Computed values

r2SCAN meta-GGA run on a-InGaO (In:Ga = 1:5), O atom (bonded to 3 Ga; 3.77 Å from the defect) at interstitial H (charge -1; as H on metal; nearest metals Ga at 1.5 Å, In at 2.5 Å, Ga at 2.8 Å, Ga at 2.9 Å and Ga at 3.2 Å) (remark: such values missed their lab check; a learned potential made the glass; usually not the lowest form at this charge) finished: C_Q(¹⁷O) = 5.67 MHz, asymmetry parameter of the nuclear quadrupole interaction = 0.54
LAK on r²SCAN geometries run on a-InGaO (In:Ga = 3:1), O atom (bonded to 1 In and 2 Ga at 1.85 to 2.18 Å), quenched, defect-free, sample ID 7 (remark: such values missed their lab check; a learned potential made the glass) finished: C_Q(¹⁷O) = -4.94 MHz
r²SCAN with semicore states run on a-GaZnO (Ga:Zn = 1:5), O atom (bonded to 4 Zn at 1.94 to 1.98 Å), quenched, defect-free, sample ID 4 (remark: such values missed their lab check; a learned potential made the glass) finished: C_Q(¹⁷O) = -1.84 MHz
LAK on r²SCAN geometries run on a-GaZnO (Ga:Zn = 1:1), O atom (bonded to 2 Ga and 1 Zn; 3.04 Å from the defect) at interstitial H (charge -1; as H on metal; nearest metals Zn at 1.7 Å, Zn at 1.7 Å, Zn at 3.2 Å, Ga at 3.3 Å and Ga at 3.3 Å) (remark: such values missed their lab check; a learned potential made the glass; usually not the lowest form at this charge) finished: C_Q(¹⁷O) = 4.98 MHz
HSE06 on r²SCAN geometries run on amorphous indium gallium zinc oxide with an atomic ratio of In:Ga:Zn = 2:1:3, O atom (bonded to 3 In and 1 Zn; 2.73 Å from the defect) at an O vacancy holding two H (charge 0; as two H on metals; the missing O was bonded to 3 In and 1 Zn; nearest metals In at 2.0 Å, Zn at 2.3 Å, In at 2.5 Å, In at 2.5 Å and Zn at 2.6 Å) (remark: such values missed their lab check; a learned potential made the glass) finished: C_Q(¹⁷O) = -3.13 MHz
r2SCAN meta-GGA run on amorphous In-Zn oxide (In:Zn = 2:1), O atom (bonded to 3 In and 1 Zn; 2.74 Å from the defect) at interstitial H (charge +1; as a hydroxyl; nearest metals Zn at 2.4 Å, In at 2.5 Å, In at 2.6 Å, In at 2.7 Å and Zn at 2.8 Å) (remark: such values missed their lab check; a learned potential made the glass) finished: C_Q(¹⁷O) = 3.49 MHz, asymmetry parameter of the nuclear quadrupole interaction = 0.79
LAK on r²SCAN geometries run on a-InGaO (In:Ga = 1:2), O atom (bonded to 2 Ga; to 1 In and 2 Ga without the defect; 1.37 Å from the defect) at interstitial H (charge -1; as a hydroxyl; nearest metals Ga at 2.4 Å, Ga at 2.4 Å, Ga at 2.5 Å, Ga at 2.7 Å and In at 2.9 Å) (remark: such values missed their lab check; a learned potential made the glass; metals trap two of the electrons, and in HSE06 such forms are almost never as stable as charge +1; includes a lasting rearrangement of the glass) finished: C_Q(¹⁷O) = -4.20 MHz
LAK on r²SCAN geometries run on amorphous indium gallium zinc oxide with an atomic ratio of In:Ga:Zn = 1:3:6, O atom (bonded to 1 In and 3 Zn at 1.85 to 2.18 Å), quenched, defect-free, sample ID 8 (remark: such values missed their lab check; a learned potential made the glass) finished: C_Q(¹⁷O) = -1.52 MHz
r2SCAN meta-GGA run on amorphous indium gallium zinc oxide with an atomic ratio of In:Ga:Zn = 1:3:2, O atom (bonded to 1 In, 1 Ga and 2 Zn; 3.82 Å from the defect) at an O vacancy (charge 0; the missing O was bonded to 2 In, 1 Ga and 1 Zn; nearest metals In at 1.8 Å, Zn at 1.9 Å, In at 2.3 Å, Zn at 3.2 Å and Ga at 3.2 Å) (remark: such values missed their lab check; a learned potential made the glass; includes a lasting rearrangement of the glass) finished: C_Q(¹⁷O) = -2.32 MHz, asymmetry parameter of the nuclear quadrupole interaction = 0.61
LAK on r²SCAN geometries run on amorphous In-Zn oxide (In:Zn = 1:3), O atom (bonded to 1 In and 2 Zn; to 1 In and 3 Zn without the defect; 3.01 Å from the defect) at an O vacancy holding one H (charge +1; as H on metal; the missing O was bonded to 1 In and 3 Zn; nearest metals In at 1.8 Å, Zn at 2.1 Å, Zn at 2.2 Å, Zn at 2.2 Å and In at 3.3 Å) (remark: such values missed their lab check; a learned potential made the glass) finished: C_Q(¹⁷O) = 4.17 MHz
r2SCAN meta-GGA run on a-InZnO (In:Zn = 5:1), O atom (bonded to 4 In; to 3 In without the defect; 3.42 Å from the defect) at interstitial H (charge -1; as a hydroxyl; nearest metals Zn at 2.4 Å, In at 2.6 Å, In at 2.6 Å, In at 2.7 Å and In at 2.9 Å) (remark: such values missed their lab check; a learned potential made the glass; metals trap two of the electrons, and in HSE06 such forms are almost never as stable as charge +1; includes a lasting rearrangement of the glass; the sign means little, as η is near 1) finished: C_Q(¹⁷O) = -2.54 MHz, asymmetry parameter of the nuclear quadrupole interaction = 1
LAK on r²SCAN geometries run on amorphous In-Ga-Zn oxide (In:Ga:Zn = 2:3:1), O atom (bonded to 1 In, 1 Ga and 1 Zn at 1.89 to 2.07 Å), defect-free, quenched sample 5 (remark: such values missed their lab check; a learned potential made the glass) finished: C_Q(¹⁷O) = 4.45 MHz